DFT results

otherwise adsorbate-free Si(001)-(2×1), reaction SiH2Cl* → SiH2* + Cl* (decomposition of an adsorbed fragment; the group's Cl moves to a surface Si atom that is three or more bonds from its site, and its Si atom bonds to a surface Si atom that is two bonds from its site) at the two atoms of one dimer (Si-SiH2Cl and Si-Cl), 2.36 nm² supercell by HSE06-D3(BJ)//r2SCAN+rVV10 (remark: not checked against measurements; a state with two lone dangling bonds may have a lower, spin-polarized form; the reference surface relaxed to a lower form) → E_rxn -0.49 eV